{"formula": "clean (111) surface of iridium", "case": "surface Ir atom (bonded to 9 Ir, and to Cl of the adsorbate; level with the adsorbate-free surface's top heavy atom; one of 4 alike) beside reacted SiMe2Cl2 (split into C2H6ClSi (on Ir) and Cl (on Ir)), adsorbed at an areal density of 0.98/nm²", "xc": "PBEsol ΔSCF on r²SCAN+rVV10 geometries", "remark": "its lab check passed, but had no case like this; other products may be lower", "Ir 4f7/2 core-level binding energy relative to EF (calibrated against one experimental peak) [eV]": 60.45, "Ir 4f7/2 core-level shift with respect to the substrate line [eV]": -0.36}